{"compound": "BaRh2Zn", "space_group": "R3m", "system": "neutral Rh-on-Zn antisite, 32-atom cell, from the pure elements", "method": "PET-OMat-S (machine-learned potential)", "energy of formation [eV]": 1.10}
{"compound": "Pt3Ag", "space_group": "R-3m", "system": "(11-20) surface, 5.5 Å film", "method": "v2-sregTM", "electronic density of states near the Fermi level (within about 0.2 eV) [states/eV per atom]": 1.405}
{"compound": "Sc2TeS", "space_group": "R3m", "system": "(11-20) surface, 3.8 Å film", "method": "WC", "electronic density of states near the Fermi level (within about 0.2 eV) [states/eV per atom]": 0.987}
{"compound": "V5Pd7", "space_group": "C2/m", "system": "neutral B interstitial defect, 36-atom supercell, V-rich conditions", "method": "r²SCAN", "remark": "doubtful", "energy of formation [eV]": -0.58}